Simulation summary

r²SCAN gives a Zn atom (bonded to 4 O; 3.41 Å from the defect) at interstitial H (charge +1; as a hydroxyl; nearest metals Ga at 2.3 Å, Zn at 2.4 Å, Zn at 2.6 Å, In at 2.8 Å and In at 2.8 Å) in glassy InGaZnO4 (remark: not checked against measurements; a learned potential made the glass; includes a lasting rearrangement of the glass; without the cell's charged background, about 0.2 eV higher per unit of positive charge; with the core hole its sign may differ) an initial-state ΔBE(Zn 1s) vs. the Zn mean in the defect-free film of -0.04 eV and a Zn 1s binding energy shift without final-state effects, relative to the same atom in the absence of the defect of 0.11 eV.
r²SCAN gives a Zn atom (bonded to 4 O; 3.02 Å from the defect) at interstitial H (charge -1; as H on metal; nearest metals Zn at 1.7 Å, Zn at 1.7 Å, Ga at 2.8 Å, Zn at 3.0 Å and In at 3.1 Å) in amorphous In-Ga-Zn oxide (In:Ga:Zn = 5:1:6) (remark: not checked against measurements; a learned potential made the glass; usually not the lowest form at this charge; without the cell's charged background, about 0.2 eV higher per unit of positive charge; with the core hole its sign may differ) an initial-state ΔBE(Zn 1s) vs. the Zn mean in the defect-free film of -0.13 eV and a Zn 1s binding energy shift without final-state effects, relative to the same atom in the absence of the defect of -0.07 eV.
r²SCAN predicts that a Zn atom (bonded to 4 O; 3.20 Å from the defect) at an O vacancy (charge 0; the missing O was bonded to 1 In and 2 Ga; nearest metals Ga at 1.5 Å, In at 1.7 Å, Ga at 2.9 Å, In at 3.0 Å and Zn at 3.2 Å) in amorphous phase of In-Ga-Zn-O with 4:2:3 cation stoichiometry (remark: not checked against measurements; a learned potential made the glass; with the core hole its sign may differ) has an initial-state ΔBE(Zn 1s) vs. the Zn mean in the defect-free film of -0.30 eV and a Zn 1s binding energy shift without final-state effects, relative to the same atom in the absence of the defect of 0.07 eV.
r²SCAN predicts that a Zn atom (bonded to 4 O; 3.46 Å from the defect) at an O vacancy holding two H (charge +2; as one H on metal and a hydroxyl; the missing O was bonded to 2 In and 2 Zn; nearest metals Zn at 1.8 Å, Zn at 2.3 Å, In at 2.5 Å, In at 2.6 Å and Zn at 2.8 Å) in indium zinc oxide (amorphous, 1 In per 3 Zn) (remark: not checked against measurements; a learned potential made the glass; without the cell's charged background, about 0.2 eV higher per unit of positive charge; with the core hole its sign may differ) has an initial-state ΔBE(Zn 1s) vs. the Zn mean in the defect-free film of -0.31 eV and a Zn 1s binding energy shift without final-state effects, relative to the same atom in the absence of the defect of 0.07 eV.
r²SCAN gives a Zn atom (bonded to 4 O; 3.38 Å from the defect) at an O vacancy holding one H (charge +1; as H on metal; the missing O was bonded to 1 In, 1 Ga and 1 Zn; nearest metals Zn at 1.7 Å, Ga at 2.0 Å, In at 2.6 Å, Ga at 3.1 Å and Ga at 3.2 Å) in amorphous phase of In-Ga-Zn-O with 1:3:2 cation stoichiometry (remark: not checked against measurements; a learned potential made the glass; without the cell's charged background, about 0.2 eV higher per unit of positive charge; with the core hole its sign may differ) an initial-state ΔBE(Zn 1s) vs. the Zn mean in the defect-free film of -0.06 eV and a Zn 1s binding energy shift without final-state effects, relative to the same atom in the absence of the defect of 0.04 eV.
r²SCAN predicts that a Zn atom (bonded to 4 O; 2.44 Å from the defect) at interstitial H (charge -1; as H on metal; nearest metals Zn at 1.8 Å, In at 1.9 Å, Zn at 2.4 Å, In at 3.3 Å and Zn at 3.4 Å) in amorphous phase of In-Ga-Zn-O with 2:1:2 cation stoichiometry (remark: not checked against measurements; a learned potential made the glass; usually not the lowest form at this charge; without the cell's charged background, about 0.2 eV higher per unit of positive charge; with the core hole its sign may differ) has an initial-state ΔBE(Zn 1s) vs. the Zn mean in the defect-free film of -0.07 eV and a Zn 1s binding energy shift without final-state effects, relative to the same atom in the absence of the defect of 0.09 eV.
r²SCAN gives a Zn atom (neighbours O at 1.92, 2.04 and 2.05 Å; H at 1.61 Å; nearest metal Ga at 3.00 Å; 1.61 Å from the defect) at interstitial H (charge -1; as H on metal; nearest metals Zn at 1.6 Å, In at 2.2 Å, Ga at 2.2 Å, Ga at 3.3 Å and Zn at 3.6 Å) in amorphous phase of In-Ga-Zn-O with 1:2:1 cation stoichiometry (remark: not checked against measurements; a learned potential made the glass; usually not the lowest form at this charge; includes a lasting rearrangement of the glass; without the cell's charged background, about 0.2 eV higher per unit of positive charge; with the core hole its sign may differ) an initial-state ΔBE(Zn 1s) vs. the Zn mean in the defect-free film of 0.28 eV and a Zn 1s binding energy shift without final-state effects, relative to the same atom in the absence of the defect of 0.58 eV.
r²SCAN gives a Zn atom (bonded to 5 O; to 6 O without the defect; 2.55 Å from the defect) at an O vacancy holding one H (charge -1; as H on metal; the missing O was bonded to 4 In; nearest metals Ga at 1.7 Å, In at 1.7 Å, In at 1.8 Å, In at 3.2 Å and Zn at 3.6 Å) in amorphous phase of In-Ga-Zn-O with 4:1:1 cation stoichiometry (remark: not checked against measurements; a learned potential made the glass; it may ionize in a larger cell; metals trap two of the electrons, and in HSE06 such forms are almost never as stable as charge +1; without the cell's charged background, about 0.2 eV higher per unit of positive charge; with the core hole its sign may differ) an initial-state ΔBE(Zn 1s) vs. the Zn mean in the defect-free film of -0.34 eV and a Zn 1s binding energy shift without final-state effects, relative to the same atom in the absence of the defect of -0.06 eV.
r²SCAN gives a Zn atom (neighbours O at 1.91, 1.91 and 1.98 Å; H at 1.74 Å; nearest metal Zn at 3.03 Å; 1.74 Å from the defect) at an O vacancy holding one H (charge +1; as H on metal; the missing O was bonded to 3 In and 1 Zn; nearest metals Zn at 1.9 Å, In at 2.1 Å, In at 2.5 Å, In at 2.6 Å and Zn at 3.5 Å) in amorphous phase of In-Ga-Zn-O with 2:1:1 cation stoichiometry (remark: not checked against measurements; a learned potential made the glass; without the cell's charged background, about 0.2 eV higher per unit of positive charge; with the core hole its sign may differ) an initial-state ΔBE(Zn 1s) vs. the Zn mean in the defect-free film of 0.69 eV and a Zn 1s binding energy shift without final-state effects, relative to the same atom in the absence of the defect of 0.91 eV.